a Si dangling bond (backed by two Si and one O) near the interface of SiO2 on Si(001) (1.2 Å into the Si from interface 1, total charge 0, reaction: Si-H + NH3 → Si-NH2 + H2) was studied in r2SCAN+rVV10 (remark: one path at one site in one model; not checked against measurements), where its ETS − EIS equals 0.81 eV, its ETS − EFS equals 0.95 eV and its energy of reaction (final minus initial state) equals -0.14 eV. an antiparallel bilayer of CdI2-type ZnBr2 on GaSe in AbbA CbA stacking (sites lettered from the bottom, anions in capitals, strained to a common lattice) was studied in HSE06-D3(BJ) on r2SCAN+rVV10 geometries (remark: not checked against measurements; sensitive to the layer spacing, which this method didn't relax), where its relative stacking energy (AbbA BaC set to zero) equals -2.42 meV per unit cell. The (Ge_{Si} + C_{Si}) complex in α-quartz silica (P3221) (most stable geometry for each charge state) was studied in DFT (r2SCAN) (remark: not checked against measurements), where its (+/0) thermodynamic transition level above the valence band edge equals 0.04 eV, its ∂(ε(+1/0) − E_VBM)/∂P equals -83 meV/GPa and its pressure coefficient of the depth of the (+1/0) charge transition level below the conduction band edge equals 176 meV/GPa. Within binary-encounter-Bethe (BEB) theory on G0W0 levels//ωB97X-D3(BJ), gaseous SnBr2 (name: tin dibromide) (remark: not checked against measurements) is found to have an electron-impact ionisation rate coefficient for Maxwellian electrons at kT = 2 eV of 6e-16 m³/s, an electron-impact ionisation rate coefficient for Maxwellian electrons at kT = 3 eV of 4.6e-15 m³/s, an electron-impact ionisation rate coefficient for Maxwellian electrons at kT = 5 eV of 2.7e-14 m³/s and an electron-impact ionisation rate coefficient for Maxwellian electrons at kT = 10 eV of 1.2e-13 m³/s. The (O_{i} + Cl_{C}) complex in 4H-silicon carbide (4H polytype, charge -1, on the C site with 4 Si at 1.89 Å, atom: Cl with 4 Si at 2.08 to 2.55 Å and 1 O at 2.31 Å, part of the defect) was studied in PBEsol ΔSCF on r2SCAN geometries (remark: such values missed their lab check, which had only other elements), where its Cl 2p XPS chemical shift vs. Cl on the C site (q = +3) equals -3.35 eV. Within r2SCAN + T-matrix and Boltzmann transport, Rh on Ga's site in beta-Ga2O3 (C2/m) (octahedral Ga site, neutral, 1e20 defects/cm³, averaged over directions) (remark: this method missed its lab check; probably a little high, from the phonon mesh) is found to have a drop in κ_lat at T = 300 K of 3.5 % and an excess thermal resistivity at 300 K of 2.0 m K/kW. Within PBEsol on r2SCAN geometries, a neutral Zr vacancy in ZrSi2 (Cmcm) (remark: not checked against measurements) is found to have a formation energy relative to bulk Zr of 3.58 eV. The etch step (*Si)2(*SiF)SiF + CF2(g) → (*Si)(*SiF)SiF-CF2-*Si (CF2 inserting into the Si-Si back bond) on F-Si(100) surface (2×1, 1 F on each dimer atom) (1.18 nm² surface cell) was studied in HSE06-D3(BJ)//r2SCAN+rVV10 (remark: not checked against measurements), where its energy change on adsorption of the intact reactant (negative if bound) equals -0.24 eV and its energy of the product state with respect to the non-interacting reactants equals -1.63 eV. the gas-phase dissociation YH(NMe2)2⁺ → YH(NMe2) + NMe2⁺ (rearranged) was studied in ωB97M-V//ωB97X-D3(BJ) (remark: not checked against measurements), where its fragmentation energy at 0 K equals 2.26 eV. Within r2SCAN on HSE06 geometries, the point defect Zn_{Hf} in HZO (Pc) (polar orthorhombic phase, Hf and Zr in alternate (001) planes, charge -1, spin 1/2, about C1 symmetry, nucleus: O with 1 Zn at 2.09 Å, 1 Hf at 2.26 Å and 1 Zr at 2.28 Å, with the most spin) (remark: this charge is never the stable one) is found to have an oxygen-17 quadrupole coupling constant (QCC) of -12.4 MHz and a N↑ − N↓ in the atom's Voronoi cell of 0.763 electrons. O interstitial migration in trigonal tantalum hemicarbide (P-3m1) (1 bar O2 atmosphere, fastest transport direction, lying in the (001) plane, ideal dilute solution assumed, compound formation excluded) was studied in RPBE + harmonic transition-state theory on rescaled r2SCAN geometries and vibrations (remark: not checked against measurements; one saddle of the network is mostly a move of host atoms, with an assumed prefactor; beyond the dilute limit, so only a formal value), where its log10 permeability in atoms/(m·s) at 100 °C equals 18.0, its log10 permeability in atoms/(m·s) at 400 °C equals 17.8 and its log10 permeability in atoms/(m·s) at 800 °C equals 17.7. An O atom (neighbours Ga at 1.92 Å (which has 5 O), Zn at 1.97 Å (5 O), Zn at 1.98 Å (4 O), Zn at 2.08 Å (4 O)) in amorphous In-Ga-Zn oxide (In:Ga:Zn = 1:3:6) (defect-free, quenched sample 5, 1 eV broadening, energy scale calibrated to ZnO's measured peak) was studied in LAK with a full core hole on r2SCAN geometries (remark: not checked against measurements; a learned potential made the glass), where its cross section at the 1st of 3 maxima in the O K-edge NEXAFS spectrum equals 1.06 Mb, its σ_abs at O K-edge peak 2 of 3 equals 1.00 Mb and its maximum cross-section of the 3rd of 3 peaks in the O K-edge absorption spectrum equals 0.70 Mb. Within PBEsol on rescaled r2SCAN geometries, a free-standing 0.76 nm thick (10-10) film of Ti (P63/mmc) (6 atomic layers, both faces Ti-terminated and cut 0.85 Å above the next layer, 300 K, current along [0001]) (remark: not checked against measurements; a lower magnetic state may have been missed; the relaxation wasn't fully converged; functionals differ widely on its moments) is found to have a ballistic conductance per unit width for a Fermi level shift of -0.2 eV of 3.12 G₀/nm, a ballistic conductance per unit width for a Fermi level shift of -0.1 eV of 4.91 G₀/nm, a ballistic conductance per unit width for a Fermi level shift of +0.1 eV of 8.83 G₀/nm and a ballistic conductance per unit width for a Fermi level shift of +0.2 eV of 9.88 G₀/nm. Within DFT (r2SCAN), an O atom (bonded to 3 In and 1 Ga; 2.73 Å from the defect) at an O vacancy (charge +2; the missing O was bonded to 3 In and 1 Ga; nearest metals In at 2.2 Å, Ga at 2.2 Å, In at 2.3 Å, In at 2.5 Å and In at 3.3 Å) in amorphous In-Ga oxide (In:Ga = 3:1) (remark: not checked against measurements; a learned potential made the glass; the structure isn't a minimum in HSE06; without the cell's charged background, about 0.2 eV higher per unit of positive charge; with the core hole its sign may differ) is found to have an O 1s binding energy shift in the initial-state approximation, relative to the O mean in the pristine film of 0.44 eV and a ΔEB(O 1s, initial state) with respect to the same site in the defect-free cell of 0.65 eV. An O atom (bonded to 1 In and 2 Ga; 3.56 Å from the defect) at interstitial H (charge +1; as a hydroxyl; nearest metals Ga at 2.4 Å, Ga at 2.4 Å, In at 2.8 Å, In at 2.9 Å and Ga at 3.0 Å) in indium gallium oxide (amorphous, 1 In per 1 Ga) was studied in HSE06 on r2SCAN geometries (remark: such values missed their lab check; a learned potential made the glass; includes a lasting rearrangement of the glass), where its ¹⁷O C_Q equals 5.84 MHz. SnS-type Janus monolayer Sn2SSe having Sn–S atoms on the top face and Sn–Se atoms on the bottom face (diagonally displaced polar state, full cell relaxation) was studied in DFT-PBEsol (remark: not checked against measurements), where its E − E_polar equals 3.04 meV per 4-atom cell. Within RPBE//rev-vdW-DF2, the unimolecular surface reaction Me-amd* → CH3NC(CH3)NCH2* + H* over Cu(111) (Me-amd: N,N'-dimethylacetamidinate) (remark: not checked against measurements) is found to have a reaction energy for separately adsorbed reactants and products of 0.85 eV. A surface O atom (bonded to H and 2 Hf, and to Al of the adsorbate; 0.1 Å above the adsorbate-free surface's top heavy atom) beside the adsorbed product of the step O-H* + AlCl3 → O-AlCl2* + HCl on hydroxylated (001) face of monoclinic-phase HfO2 bearing 7.6 bridging OH groups per square nanometer (surface concentration Γ = 0.95 nm⁻²) was studied in r2SCAN on r2SCAN+rVV10 geometries (remark: the product may have lower forms), where its Bader atomic charge q(O) in the electronic ground state equals -1.41 e and its q_Bader(O) with the core hole (hole charge included) equals -0.88 e. An F atom (bonded to C; one of 6 alike) of intact adsorbed hexafluoroacetylacetone (enol) on hydroxyl-terminated hexagonal La2O3(0001) with a surface OH density of 10.0 nm⁻² (surface concentration Γ = 0.83 nm⁻²) was studied in r2SCAN ΔSCF on r2SCAN+rVV10 geometries (remark: not checked against measurements; one of several forms of this termination; the surface is metastable, as it has a lower form; a bond of the surface opens), where its initial-state part of the F 1s shift (relative to F bonded to C in gaseous Hhfac, a mean over 6 such atoms) equals -1.57 eV. The point defect Pb_{Zn} in rhombohedral indium gallium zinc oxide (R3m) (ordered host, defect in charge state +2) was studied in DFT-PBEsol (remark: its small supercell probably lowers the symmetry), where its distance between Pb and its 2 nearest O neighbours equals 2.08 Å, its longitudinal force constant ΦL(Pb–O) for the 2 O atoms nearest to Pb equals 11.6 eV/Å², its d(Pb–O) for the 3rd–4th nearest O atoms equals 2.09 Å, its radial force constant per pair for the 3rd to 4th shortest Pb–O distances equals 11.3 eV/Å², its Pb–O distance (5th nearest O atom) equals 2.35 Å and its k_stretch(Pb–O) for the 5th nearest O equals 1.9 eV/Å². Within PBEsol on HSE06 geometries, F on O's site next to Ga on Zr's site in monoclinic ZrO2 (P21/c) (charge +1, spin 1/2, on the O site with 3 Zr at a mean 2.09 Å, about C1 symmetry, nucleus: Zr with 7 O at 2.04 to 2.33 Å, 2.33 Å from the atom with the most spin) (remark: a lower, rearranged state exists; the isotropic part is numerically unsure by about 3 MHz; the isotropic part lacks core polarization) is found to have a ⁹¹Zr Fermi contact term A_iso of 6.93 MHz. Within HISS, the point defect H_{i} in zinc blende ZnS (F-43m) (total spin moment of 0 μB in the +1 charge state and 1 μB in the 0 charge state) (remark: a lower electronic state was found; one charge is never the lowest (negative U); one vibration describes it poorly; from an extrapolated curve; such values missed their lab check) is found to have a mean number of phonons emitted (Huang–Rhys factor) on relaxing in charge state 0 from the charge +1 geometry of 54. the reaction Mo(CH2CHCH2)Cp(CO)2* + O* → Mo(cyclo[CCHCHCHCH])(CH2CHCH2)(CO)2* + OH* on Mo(110) precovered with 9.1 O per nm² (1.75 nm² cell) was studied in r2SCAN+rVV10//rev-vdW-DF2 (remark: the same calculation in rev-vdW-DF2 missed its lab check on clean surfaces' barriers), where its transition-state energy relative to the separately adsorbed reactants equals 1.88 eV. The band of the scissor of NH2 bonded to Hf and Si (3 modes per cell) at the reacting site before the step N-HfCl3* + N2H4 → N-HfCl2(NHNH2)* + HCl (earlier: HfCl4 binds at N-H and loses Cl as HCl) on NH2/NH-terminated β-Si3N4(0001) (6.0 NH2 nm⁻², 6.0 NH nm⁻²) (cell area 1.5 nm²) was studied in rev-vdW-DF2 (remark: not checked against measurements), where its IR band intensity per simulation cell (electric field along the surface normal) equals 27 km/mol.